Calculated properties

According to r²SCAN, the C-Ga pair (C_O–Ga_Si) in low quartz (silica) (ground-state structure at each charge state q) (remark: the pair may not be bound; depends on the cell's size; not checked against measurements) has a ∂(ε(-1/-2) − E_VBM)/∂P of -115 meV/GPa and a pressure derivative of the (-1/-2) level depth below the conduction-band minimum of 209 meV/GPa. At the HSEsol level, the Hf-Sr pair (Hf_Al–Sr_La) in rhombohedral LAO (R-3c) (ground-state structure at each charge state q) (remark: rough, as the host's stress is far from linear; not checked against measurements) shows a ∂(ε(+1/0) − E_VBM)/∂P of -4 meV/GPa and a pressure derivative of the (+1/0) level depth below the conduction-band minimum of -7 meV/GPa.